DFT results

* tetragonal Si₂SnGe (space group P4̄m2, #115): PET-OMAD-S (machine-learned potential) cell volume per atom 24.0 Å^3/atom
* monoclinic SnSi₇ (space group Cm, #8): PET-OMat-S (machine-learned potential) cell volume per atom 22.1 Å^3/atom